MnCoGe4 [Aea2] by r²SCAN => maximum atomic magnetic moment μ_max 3.35 Bohr magnetons, saturation magnetization 0.35 T, absolute spin polarisation at the Fermi level 52 %, energy of the lowest non-ferromagnetic order relative to the ferromagnetic state 9 meV per magnetic atom
VFeB3 [#63] by r²SCAN => maximum atomic magnetic moment μ_max 1.55 Bohr magnetons, saturation magnetization 0.00 T, absolute spin polarisation at the Fermi level 0.0 %, energy of the lowest non-ferromagnetic order relative to the ferromagnetic state -21 meV per magnetic atom
CsMnCl4 [#148] by r²SCAN => maximum atomic magnetic moment μ_max 3.61 Bohr magnetons, saturation magnetization 0.26 T, energy of the lowest non-ferromagnetic order relative to the ferromagnetic state 44 meV per magnetic atom
nickel niobate [#136] by r²SCAN => maximum atomic magnetic moment μ_max 1.64 Bohr magnetons, saturation magnetization 0.00 T, energy of the lowest non-ferromagnetic order relative to the ferromagnetic state -8 meV per magnetic atom
Ni4TeSe3S4 [R3] by r²SCAN => maximum atomic magnetic moment μ_max 1.27 Bohr magnetons, saturation magnetization 0.00 T, energy of the lowest non-ferromagnetic order relative to the ferromagnetic state -105 meV per magnetic atom
Li3MnGaO4 [P-42c] by r²SCAN => maximum atomic magnetic moment μ_max 4.07 Bohr magnetons, saturation magnetization 0.00 T, energy of the lowest non-ferromagnetic order relative to the ferromagnetic state -5.1 meV per magnetic atom
Sc6PuO12 [#148] by r²SCAN (remark: the magnetic order is undecided) => maximum atomic magnetic moment μ_max 2.01 Bohr magnetons, saturation magnetization 0.10 T, energy of the lowest non-ferromagnetic order relative to the ferromagnetic state 0.0 meV per magnetic atom
Ni3Zn [I4/mmm] by r²SCAN => maximum atomic magnetic moment μ_max 0.72 Bohr magnetons, saturation magnetization 0.41 T, absolute spin polarisation at the Fermi level 62 %, energy of the lowest non-ferromagnetic order relative to the ferromagnetic state 34 meV per magnetic atom
TlFe3Te3 [#176] by r²SCAN => maximum atomic magnetic moment μ_max 2.41 Bohr magnetons, saturation magnetization 0.43 T
GdSn5P4 [R-3m] by r²SCAN (remark: the magnetic order is undecided) => maximum atomic magnetic moment μ_max 7.07 Bohr magnetons, saturation magnetization 0.00 T, absolute spin polarisation at the Fermi level 0.0 %, energy of the lowest non-ferromagnetic order relative to the ferromagnetic state 0.0 meV per magnetic atom
CsRbFe2Te4 [Cm] by r²SCAN+rVV10 => maximum atomic magnetic moment μ_max 3.32 Bohr magnetons, saturation magnetization 0.00 T, energy of the lowest non-ferromagnetic order relative to the ferromagnetic state -375 meV per magnetic atom
LiReO3 [#161] by r²SCAN => maximum atomic magnetic moment μ_max 0.65 Bohr magnetons, saturation magnetization 0.00 T, energy of the lowest non-ferromagnetic order relative to the ferromagnetic state -38 meV per magnetic atom
NiMnAc2O6 [#225] by r²SCAN+U => maximum atomic magnetic moment μ_max 2.75 Bohr magnetons, saturation magnetization 0.48 T
FeScNbO6 [#1] by r²SCAN+U => maximum atomic magnetic moment μ_max 3.25 Bohr magnetons, saturation magnetization 0.00 T, energy of the lowest non-ferromagnetic order relative to the ferromagnetic state -1 meV per magnetic atom
PuCoGa5 [#123] by r²SCAN => maximum atomic magnetic moment μ_max 4.90 Bohr magnetons, saturation magnetization 0.00 T, absolute spin polarisation at the Fermi level 0.0 %, energy of the lowest non-ferromagnetic order relative to the ferromagnetic state -83 meV per magnetic atom
HoMn2Si2 [I4/mmm] by r²SCAN (remark: 4f moments left out) => maximum atomic magnetic moment μ_max 2.35 Bohr magnetons, saturation magnetization 0.00 T, absolute spin polarisation at the Fermi level 0.0 %, energy of the lowest non-ferromagnetic order relative to the ferromagnetic state -30 meV per magnetic atom [lab value: saturation moment per atom = 1.33 μB (ThCr2Si2 type, powder, 4.2 K, at 20 kOe, Faraday method)]
Li4VO2F3 [#12] by r²SCAN+U => maximum atomic magnetic moment μ_max 1.47 Bohr magnetons, saturation magnetization 0.00 T, energy of the lowest non-ferromagnetic order relative to the ferromagnetic state -54 meV per magnetic atom
Sc2CuAl3 [#194] by r²SCAN => maximum atomic magnetic moment μ_max 0.10 Bohr magnetons, saturation magnetization 0.04 T, absolute spin polarisation at the Fermi level 13 %, energy of the lowest non-ferromagnetic order relative to the ferromagnetic state 0.0 meV per magnetic atom
YSc2Ge [#82] by r²SCAN => maximum atomic magnetic moment μ_max 0.55 Bohr magnetons, saturation magnetization 0.33 T, absolute spin polarisation at the Fermi level 37 %, energy of the lowest non-ferromagnetic order relative to the ferromagnetic state 18 meV per magnetic atom
Fe8O11 [#5] by r²SCAN+U => maximum atomic magnetic moment μ_max 3.92 Bohr magnetons, saturation magnetization 0.42 T, energy of the lowest non-ferromagnetic order relative to the ferromagnetic state -234 meV per magnetic atom
inverse spinel copper ferrite [#74] by r²SCAN+rVV10 => maximum atomic magnetic moment μ_max 3.97 Bohr magnetons, saturation magnetization 1.73 T [lab value: CuFe2O4 (phase not stated): saturation magnetisation = 0.17 T (298 K)]
Co3Fe3O8 [#8] by r²SCAN => maximum atomic magnetic moment μ_max 3.79 Bohr magnetons, saturation magnetization 0.41 T, energy of the lowest non-ferromagnetic order relative to the ferromagnetic state -206 meV per magnetic atom
MgRu [P4/mmm] by r²SCAN (remark: the magnetic order is undecided) => maximum atomic magnetic moment μ_max 1.37 Bohr magnetons, saturation magnetization 0.00 T, absolute spin polarisation at the Fermi level 0.0 %, energy of the lowest non-ferromagnetic order relative to the ferromagnetic state -2.9 meV per magnetic atom
europium thiosilicate [#4] by r²SCAN => maximum atomic magnetic moment μ_max 6.88 Bohr magnetons, saturation magnetization 0.98 T, energy of the lowest non-ferromagnetic order relative to the ferromagnetic state 3 meV per magnetic atom
Ba5In3 [#140] by r²SCAN+rVV10 => maximum atomic magnetic moment μ_max 0.35 Bohr magnetons, saturation magnetization 0.02 T, absolute spin polarisation at the Fermi level 63 %, energy of the lowest non-ferromagnetic order relative to the ferromagnetic state 68 meV per magnetic atom
infinite-layer CaFeO2 [#123] by GGA-PBE => maximum atomic magnetic moment μ_max 2.58 Bohr magnetons, saturation magnetization 0.74 T, absolute spin polarisation at the Fermi level 64 %, energy of the lowest non-ferromagnetic order relative to the ferromagnetic state 94 meV per magnetic atom
Y2Co2H9 [#12] by r²SCAN => maximum atomic magnetic moment μ_max 0.93 Bohr magnetons, saturation magnetization 0.00 T, absolute spin polarisation at the Fermi level 0.0 %, energy of the lowest non-ferromagnetic order relative to the ferromagnetic state -52 meV per magnetic atom
NiRuSbO6 [#113] by r²SCAN+U => maximum atomic magnetic moment μ_max 1.67 Bohr magnetons, saturation magnetization 0.00 T, absolute spin polarisation at the Fermi level 0.0 %, energy of the lowest non-ferromagnetic order relative to the ferromagnetic state -39 meV per magnetic atom
Cs2NaNpCl6 [Fm-3m] by r²SCAN+rVV10 (remark: the magnetic order is undecided) => maximum atomic magnetic moment μ_max 3.65 Bohr magnetons, saturation magnetization 0.15 T, energy of the lowest non-ferromagnetic order relative to the ferromagnetic state 0.0 meV per magnetic atom
MgVO3 [#2] by r²SCAN+rVV10 => maximum atomic magnetic moment μ_max 0.72 Bohr magnetons, saturation magnetization 0.00 T, energy of the lowest non-ferromagnetic order relative to the ferromagnetic state -14 meV per magnetic atom
EuAg2Si2 [I4/mmm] by r²SCAN => maximum atomic magnetic moment μ_max 6.76 Bohr magnetons, saturation magnetization 0.00 T, absolute spin polarisation at the Fermi level 0.0 %, energy of the lowest non-ferromagnetic order relative to the ferromagnetic state -17 meV per magnetic atom
MgMnF4 [#14] by r²SCAN+U+rVV10 => maximum atomic magnetic moment μ_max 4.22 Bohr magnetons, saturation magnetization 0.00 T, energy of the lowest non-ferromagnetic order relative to the ferromagnetic state -10 meV per magnetic atom